crystal  symmetry  system  theory  result
CuSi2  C2/m  -  r2SCAN  mean atomic volume 16.6 Å³/atom
LaBiZnO4  Pca2_1, no. 29  -  r²SCAN+rVV10  density ρ 7.37 g/cm^3; E_compound − E_competing phases 136 meV per atom; cohesive energy 5.02 eV atom⁻¹
CoPb  P4/nmm  -  r2SCAN  density ρ 10.64 g/cm^3; E_compound − E_competing phases 326 meV per atom; cohesive energy 3.45 eV atom⁻¹; total density of states (TDOS) at EF 0.86 per eV per atom
FeF3  P2_1/m, no. 11  (001) face  r²SCAN+U  surface energy γ 0.51 J/m2